We ran r²SCAN on BaLaPd4GeSi3 (space group P4/mbm, No. 127) and found that its net moment is 0.00 μB/atom. We ran r²SCAN on BaSc6Te8 (space group P2/m, No. 10) and found that its net moment is 0.00 μB/atom.